Relaxed structures from a DFT study of V on Si's site at the C core of the 90° Shockley partial in SiC (F-43m)

They can include metastable forms and reference structures, such as a clean host or a free molecule. Learned potentials proposed many of the starting structures, and made any amorphous part.

The defect in the dipole's cell (C288Si287V, net moment 1 μB), relaxed in r2SCAN:
576
Lattice="15.0888 -15.1411 0.0158 16.9147 15.1411 -0.0209 0 0 12.3218" pbc="T T T"
Si 17.458 -12.284 0.011
C 12.053 -10.414 0.01
Si 13.836 -9.778 0.009
C 8.442 -7.881 0.016
C 13.822 -7.883 0.007
Si 15.606 -7.254 0.007
C 15.637 -5.363 0.008
C 20.927 -5.378 0.008
Si 22.705 -4.788 0.036
Si 6.601 -4.694 0.011
Si 17.421 -4.732 0.009
C 22.753 -2.901 0.026
C 27.848 -2.918 0.008
C 6.524 -2.803 0.006
C 17.532 -2.842 0.003
Si 2.875 -2.194 0.011
Si 14.031 -2.197 0.002
C 2.615 -0.307 0.032
C 14.293 -0.314 0.003
Si 0.81 0.323 0.004
Si 6.05 0.362 0.017
C 16.278 2.212 -0.003
C 27.267 2.158 0.005
Si 18.079 2.844 -0.006
Si 29.043 2.83 -0.006
Si 12.825 2.897 -0.001
C 18.154 4.735 0
C 23.549 4.683 0.028
C 12.869 4.763 0.005
Si 25.351 5.332 0.004
Si 9.349 5.376 -0.009
Si 14.631 5.377 0.002
Si 19.95 5.357 0.004
C 9.35 7.225 0.008
C 14.639 7.255 0.006
C 19.967 7.255 0.002
Si 11.111 7.847 0.024
Si 16.402 7.889 0
Si 21.756 7.889 0.006
C 16.367 9.775 -0.004
C 21.732 9.791 -0.004
Si 12.841 10.354 0.011
Si 18.13 10.41 -0.007
C 18.031 12.299 -0.015
Si 14.472 12.908 -0.017
Si 10.914 0.499 0.138
Si 23.543 2.756 0.065
C 11.104 9.711 0.059
Si 24.523 -2.326 0.173
C 25.056 -0.502 0.607
Si 8.813 0.503 1.165
C 26.591 -0.495 1.317
C 9.409 -2.732 1.448
C 13.052 -12.935 1.546
C 14.738 -10.405 1.549
C 20.031 -10.366 1.53
Si 16.506 -9.77 1.547
C 11.129 -7.886 1.547
C 16.491 -7.883 1.545
C 21.778 -7.882 1.537
Si 12.928 -7.253 1.548
Si 18.261 -7.249 1.544
C 12.962 -5.352 1.548
C 18.289 -5.367 1.544
C 7.549 -5.296 1.547
Si 20.065 -4.752 1.547
Si 9.366 -4.661 1.508
Si 14.766 -4.729 1.548
C 20.147 -2.867 1.539
C 14.875 -2.836 1.548
Si 11.337 -2.152 1.526
Si 16.691 -2.201 1.54
C 22.17 -0.38 1.488
C 16.934 -0.316 1.526
Si 18.758 0.315 1.498
Si 30.173 0.312 1.511
C 3.26 2.23 1.533
C 13.648 2.219 1.54
C 18.959 2.203 1.528
C 8.449 2.317 1.466
Si 20.793 2.808 1.533
Si 4.982 2.905 1.516
Si 10.202 2.941 1.526
Si 15.425 2.851 1.54
C 15.497 4.737 1.542
C 20.846 4.712 1.542
C 26.243 4.667 1.539
C 10.224 4.787 1.542
Si 6.698 5.402 1.507
Si 11.992 5.377 1.546
Si 17.276 5.37 1.54
C 17.292 7.26 1.541
C 22.667 7.254 1.549
Si 13.752 7.872 1.549
Si 19.072 7.893 1.54
C 19.043 9.789 1.536
Si 15.469 10.396 1.538
Si 20.822 10.432 1.535
C 15.373 12.281 1.524
Si 17.11 12.931 1.524
C 16.887 14.822 1.519
Si 14.814 -12.295 1.55
Si 11.131 -9.803 1.552
Si 23.551 -7.297 1.552
Si 7.545 -7.23 1.559
C 23.546 -5.448 1.57
Si 25.298 -4.841 1.629
C 3.825 -2.812 1.555
Si 21.923 -2.271 1.554
Si 26.967 -2.331 1.556
Si 5.61 -2.143 1.568
C 5.336 -0.256 1.613
C 11.757 -0.301 1.589
Si 3.48 0.344 1.564
Si 13.5 0.328 1.558
Si 26.269 2.728 1.552
Si 22.654 5.33 1.567
C 11.995 7.239 1.559
C 13.724 9.748 1.553
C 25.265 -2.997 1.716
C 24.383 2.107 1.656
Si 23.919 0.232 1.869
C 9.092 -0.278 2.893
Si 8.601 -2.104 3.021
C 29.278 -0.336 3.011
Si 21.338 0.271 3.016
Si 27.402 0.264 2.964
Si 7.578 2.947 3.014
C 7.581 4.801 3.042
C 15.715 -12.925 3.089
Si 17.464 -12.285 3.092
C 12.05 -10.422 3.089
C 17.395 -10.401 3.087
Si 13.834 -9.782 3.087
Si 19.15 -9.759 3.081
C 8.441 -7.883 3.096
C 13.823 -7.887 3.086
C 19.132 -7.887 3.082
Si 15.607 -7.255 3.085
Si 20.897 -7.273 3.08
Si 10.235 -7.23 3.084
C 15.643 -5.365 3.084
C 20.903 -5.415 3.085
C 10.255 -5.302 3.071
Si 22.67 -4.846 3.093
Si 12.077 -4.704 3.087
Si 17.428 -4.733 3.083
Si 6.652 -4.636 3.093
C 22.675 -3.019 3.088
C 27.85 -2.904 3.103
C 12.162 -2.806 3.096
C 17.532 -2.846 3.079
C 6.646 -2.668 3.092
Si 2.868 -2.196 3.089
Si 14.02 -2.19 3.09
Si 19.322 -2.221 3.076
C 2.623 -0.306 3.087
C 14.295 -0.307 3.111
C 19.544 -0.332 3.055
Si 0.823 0.324 3.071
Si 10.865 0.343 3.091
Si 16.102 0.326 3.085
C 11.017 2.232 3.06
C 16.285 2.214 3.077
C 21.657 2.159 3.095
C 27.243 2.163 3.065
C 5.822 2.352 3.068
Si 18.085 2.844 3.072
Si 29.032 2.819 3.06
Si 12.791 2.852 3.076
C 12.85 4.732 3.084
C 18.159 4.738 3.078
C 23.545 4.682 3.128
Si 25.352 5.329 3.086
Si 9.346 5.395 3.074
Si 14.621 5.362 3.082
Si 19.956 5.361 3.082
C 9.343 7.248 3.083
C 14.633 7.243 3.086
C 19.978 7.266 3.08
Si 11.112 7.844 3.103
Si 16.399 7.883 3.081
Si 21.772 7.907 3.085
C 11.097 9.697 3.131
C 16.366 9.771 3.077
C 21.763 9.831 3.075
Si 12.832 10.357 3.095
Si 18.128 10.408 3.074
C 18.027 12.297 3.065
Si 14.466 12.917 3.056
Si 6.013 0.502 3.215
Si 23.532 2.758 3.185
Si 24.357 -2.35 3.268
C 23.843 -0.514 3.731
Si 8.106 0.509 4.25
C 22.302 -0.499 4.401
C 26.733 -0.381 4.548
C 8.439 2.319 4.549
C 13.038 -12.938 4.622
Si 14.808 -12.3 4.628
C 14.734 -10.409 4.629
C 20.03 -10.362 4.63
Si 11.149 -9.781 4.629
Si 16.504 -9.773 4.627
C 11.139 -7.873 4.623
C 16.488 -7.886 4.626
C 21.78 -7.88 4.621
Si 18.258 -7.253 4.622
Si 23.551 -7.286 4.637
Si 7.543 -7.231 4.637
Si 12.934 -7.248 4.625
C 12.968 -5.352 4.621
C 18.284 -5.374 4.623
C 23.547 -5.43 4.637
C 7.549 -5.3 4.633
Si 20.058 -4.765 4.62
Si 9.363 -4.663 4.623
Si 14.77 -4.729 4.622
C 20.133 -2.89 4.618
C 3.808 -2.831 4.623
C 14.881 -2.84 4.622
C 9.402 -2.735 4.619
Si 21.904 -2.326 4.606
Si 26.961 -2.274 4.633
Si 16.693 -2.202 4.619
Si 5.575 -2.144 4.628
C 16.937 -0.316 4.619
Si 3.418 0.336 4.646
Si 13.436 0.339 4.647
Si 18.739 0.319 4.6
Si 30.153 0.31 4.57
C 3.253 2.23 4.622
C 13.637 2.221 4.621
C 18.947 2.208 4.615
Si 15.423 2.847 4.617
Si 20.774 2.824 4.619
Si 26.338 2.807 4.637
Si 4.978 2.91 4.62
Si 10.196 2.896 4.597
C 15.494 4.735 4.622
C 20.839 4.723 4.626
C 26.279 4.712 4.622
C 10.22 4.76 4.607
Si 22.647 5.342 4.648
Si 6.7 5.401 4.593
Si 11.986 5.367 4.625
Si 17.275 5.366 4.619
C 11.992 7.232 4.637
C 17.291 7.257 4.62
C 22.664 7.26 4.63
Si 13.752 7.866 4.627
Si 19.071 7.888 4.62
C 13.725 9.741 4.626
C 19.039 9.781 4.614
Si 15.468 10.397 4.615
Si 20.816 10.423 4.614
C 15.371 12.287 4.602
Si 17.111 12.933 4.602
C 16.889 14.825 4.584
Si 25.306 -4.829 4.684
C 25.279 -2.977 4.741
Si 11.294 -2.155 4.651
C 5.162 -0.282 4.682
C 11.575 -0.271 4.695
C 24.557 2.142 4.741
Si 24.987 0.258 4.954
C 7.824 -0.284 5.96
Si 21.509 0.267 6.042
Si 19.328 -2.215 6.146
Si 8.319 -2.138 6.093
C 19.63 -0.333 6.099
C 29.361 -0.339 6.126
Si 27.567 0.263 6.081
C 21.688 2.163 6.134
C 5.873 2.257 6.144
Si 7.588 2.933 6.102
C 7.58 4.789 6.128
Si 9.349 5.377 6.144
C 9.349 7.227 6.15
C 18.031 12.299 6.146
Si 14.472 12.908 6.144
C 15.708 -12.926 6.17
Si 17.458 -12.284 6.172
C 12.053 -10.414 6.171
C 17.395 -10.396 6.168
Si 13.836 -9.778 6.17
Si 19.148 -9.741 6.163
C 8.442 -7.88 6.177
C 13.822 -7.883 6.167
C 19.137 -7.867 6.163
Si 15.606 -7.253 6.166
Si 20.907 -7.252 6.161
Si 10.24 -7.24 6.164
C 15.638 -5.363 6.163
C 20.927 -5.378 6.164
C 10.271 -5.328 6.151
Si 22.702 -4.784 6.172
Si 6.601 -4.694 6.172
Si 12.088 -4.715 6.162
Si 17.422 -4.731 6.158
C 22.752 -2.898 6.177
C 27.847 -2.917 6.169
C 6.524 -2.803 6.167
C 12.193 -2.824 6.161
C 17.532 -2.842 6.158
Si 2.875 -2.194 6.172
Si 14.031 -2.197 6.163
C 2.615 -0.307 6.193
C 14.293 -0.314 6.164
Si 0.81 0.323 6.165
Si 16.092 0.324 6.151
Si 6.05 0.362 6.178
C 16.278 2.212 6.159
C 27.267 2.158 6.166
C 11.073 2.343 6.153
Si 18.079 2.845 6.155
Si 23.543 2.758 6.225
Si 29.043 2.83 6.154
Si 12.825 2.897 6.161
C 18.154 4.735 6.161
C 23.549 4.684 6.189
C 12.869 4.763 6.167
Si 25.351 5.332 6.165
Si 14.631 5.378 6.164
Si 19.95 5.357 6.165
C 14.639 7.255 6.167
C 19.967 7.255 6.163
Si 11.11 7.848 6.178
Si 16.403 7.889 6.161
Si 21.756 7.889 6.168
C 11.101 9.712 6.201
C 16.367 9.775 6.157
C 21.732 9.791 6.157
Si 12.839 10.354 6.163
Si 18.13 10.41 6.154
Si 24.522 -2.325 6.331
Si 10.914 0.499 6.299
C 25.055 -0.501 6.768
Si 8.814 0.504 7.326
C 26.59 -0.493 7.477
C 23.594 -5.473 7.647
C 9.409 -2.732 7.609
C 22.165 -0.371 7.641
C 8.449 2.317 7.626
C 13.052 -12.935 7.707
Si 14.814 -12.295 7.711
C 14.738 -10.405 7.709
C 20.031 -10.366 7.691
Si 11.131 -9.803 7.712
Si 16.505 -9.77 7.708
C 11.129 -7.886 7.708
C 16.49 -7.883 7.706
C 21.777 -7.88 7.698
Si 12.929 -7.254 7.708
Si 23.554 -7.308 7.7
Si 7.545 -7.23 7.72
Si 18.259 -7.247 7.703
C 12.964 -5.352 7.708
C 18.276 -5.365 7.696
C 7.55 -5.296 7.708
Si 9.367 -4.66 7.669
Si 14.769 -4.729 7.706
Si 20.049 -4.743 7.691
C 20.137 -2.861 7.691
C 3.825 -2.812 7.716
C 14.877 -2.836 7.708
Si 21.911 -2.261 7.695
Si 26.967 -2.328 7.716
Si 11.338 -2.152 7.687
Si 16.694 -2.203 7.699
Si 5.61 -2.143 7.729
C 16.935 -0.317 7.686
Si 3.48 0.344 7.725
Si 13.5 0.328 7.72
Si 18.76 0.313 7.658
Si 30.173 0.312 7.672
C 3.26 2.23 7.694
C 13.648 2.219 7.702
C 18.96 2.201 7.688
Si 26.268 2.727 7.712
Si 20.794 2.807 7.693
Si 4.982 2.904 7.677
Si 10.201 2.943 7.685
Si 15.425 2.85 7.701
C 15.496 4.737 7.703
C 20.846 4.711 7.703
C 26.243 4.667 7.7
C 10.222 4.791 7.699
Si 22.654 5.33 7.728
Si 6.697 5.401 7.668
Si 11.991 5.379 7.706
Si 17.275 5.369 7.702
C 11.991 7.242 7.718
C 17.292 7.26 7.702
C 22.667 7.253 7.71
Si 13.75 7.873 7.708
Si 19.072 7.892 7.701
C 13.72 9.749 7.71
C 19.042 9.788 7.697
Si 15.467 10.396 7.698
Si 20.822 10.432 7.696
C 15.372 12.281 7.685
Si 17.11 12.931 7.684
C 16.887 14.822 7.679
Si 25.313 -4.837 7.778
C 5.336 -0.256 7.774
C 11.757 -0.301 7.75
C 24.382 2.107 7.817
C 25.263 -2.995 7.877
Si 23.916 0.231 8.028
C 9.092 -0.277 9.054
Si 27.402 0.265 9.124
C 15.714 -12.926 9.25
C 12.05 -10.422 9.249
C 17.394 -10.402 9.248
Si 13.834 -9.782 9.248
Si 19.149 -9.761 9.242
C 13.822 -7.887 9.247
C 19.128 -7.888 9.244
Si 15.606 -7.256 9.246
Si 20.895 -7.273 9.24
Si 10.236 -7.231 9.245
C 15.641 -5.366 9.245
C 20.817 -5.413 9.247
C 10.256 -5.302 9.232
Si 12.079 -4.704 9.248
Si 17.426 -4.734 9.244
C 22.642 -2.979 9.237
C 17.532 -2.847 9.241
Si 2.867 -2.197 9.25
Si 19.321 -2.221 9.236
Si 8.601 -2.104 9.182
C 2.623 -0.306 9.248
C 19.545 -0.333 9.216
C 29.278 -0.336 9.172
Si 0.822 0.324 9.231
Si 16.104 0.324 9.246
Si 21.338 0.27 9.177
C 11.016 2.235 9.221
C 16.285 2.212 9.239
C 27.243 2.163 9.225
C 5.822 2.352 9.229
Si 18.086 2.842 9.234
Si 29.032 2.819 9.221
Si 7.578 2.946 9.175
Si 12.79 2.854 9.237
C 12.848 4.734 9.244
C 18.16 4.736 9.239
C 7.581 4.801 9.203
Si 25.352 5.328 9.247
Si 9.345 5.395 9.234
Si 14.619 5.363 9.243
Si 19.957 5.36 9.243
C 9.341 7.248 9.243
C 14.631 7.244 9.246
C 19.978 7.266 9.241
Si 16.398 7.883 9.242
Si 21.772 7.906 9.246
C 16.363 9.771 9.238
C 21.763 9.83 9.236
Si 18.126 10.408 9.235
C 18.026 12.297 9.225
Si 14.466 12.917 9.217
Si 17.464 -12.286 9.253
C 8.442 -7.883 9.257
V 22.676 -4.887 9.263
Si 6.652 -4.636 9.254
C 27.85 -2.903 9.264
C 12.164 -2.806 9.257
C 6.646 -2.668 9.253
Si 14.023 -2.191 9.251
C 14.296 -0.308 9.272
Si 10.865 0.345 9.252
C 21.657 2.158 9.256
Si 23.532 2.757 9.346
C 23.546 4.682 9.289
Si 11.11 7.846 9.264
C 11.098 9.7 9.292
Si 12.834 10.357 9.256
Si 24.352 -2.362 9.429
Si 6.013 0.502 9.377
C 23.839 -0.518 9.895
Si 8.106 0.51 10.41
C 22.301 -0.497 10.568
C 26.733 -0.381 10.709
Si 30.153 0.31 10.732
C 8.439 2.319 10.71
C 16.889 14.825 10.745
C 13.038 -12.938 10.783
Si 14.808 -12.3 10.789
C 14.734 -10.409 10.79
C 20.029 -10.363 10.791
Si 11.149 -9.781 10.79
Si 16.503 -9.773 10.788
C 11.139 -7.873 10.784
C 16.486 -7.887 10.787
C 21.779 -7.878 10.782
Si 18.255 -7.252 10.786
Si 23.557 -7.302 10.811
Si 7.543 -7.231 10.798
Si 12.934 -7.248 10.786
C 12.969 -5.352 10.783
C 18.269 -5.373 10.795
C 7.549 -5.3 10.794
Si 20.04 -4.758 10.799
Si 9.364 -4.663 10.784
Si 14.772 -4.73 10.785
C 20.125 -2.886 10.787
C 3.807 -2.831 10.784
C 14.883 -2.841 10.785
C 9.402 -2.735 10.78
Si 21.895 -2.326 10.784
Si 26.961 -2.272 10.793
Si 11.294 -2.155 10.812
Si 16.696 -2.204 10.782
Si 5.575 -2.144 10.789
C 5.162 -0.282 10.843
C 16.938 -0.318 10.781
Si 3.418 0.336 10.807
Si 13.436 0.339 10.808
Si 18.741 0.317 10.763
C 3.253 2.23 10.783
C 13.636 2.221 10.781
C 18.948 2.206 10.777
Si 15.423 2.847 10.777
Si 20.775 2.821 10.781
Si 26.338 2.806 10.798
Si 4.978 2.91 10.781
Si 10.195 2.898 10.759
C 15.494 4.735 10.782
C 20.839 4.721 10.787
C 26.278 4.711 10.783
C 10.218 4.763 10.77
Si 22.647 5.341 10.809
Si 6.699 5.399 10.754
Si 11.985 5.369 10.787
Si 17.275 5.366 10.78
C 11.99 7.234 10.8
C 17.291 7.256 10.781
C 22.664 7.26 10.791
Si 13.75 7.867 10.788
Si 19.071 7.887 10.781
C 13.722 9.741 10.79
C 19.038 9.781 10.774
Si 15.466 10.397 10.777
Si 20.816 10.423 10.775
C 15.371 12.287 10.763
Si 17.111 12.933 10.763
C 23.601 -5.463 10.886
Si 25.325 -4.828 10.861
C 25.278 -2.976 10.903
C 11.575 -0.271 10.855
C 24.556 2.139 10.901
Si 24.988 0.255 11.116
C 7.825 -0.284 12.121
Si 21.51 0.263 12.211
Si 27.567 0.263 12.243
C 15.708 -12.926 12.331
C 17.395 -10.396 12.329
Si 19.148 -9.741 12.324
C 19.137 -7.867 12.324
Si 20.907 -7.252 12.323
Si 10.24 -7.24 12.325
C 10.27 -5.328 12.312
Si 12.088 -4.715 12.323
C 12.193 -2.824 12.322
Si 19.329 -2.216 12.318
Si 8.319 -2.138 12.254
C 19.631 -0.334 12.265
C 29.361 -0.339 12.287
Si 16.092 0.324 12.312
C 21.688 2.161 12.299
C 5.873 2.256 12.305
C 11.072 2.343 12.314
Si 7.588 2.933 12.263
C 7.58 4.788 12.289
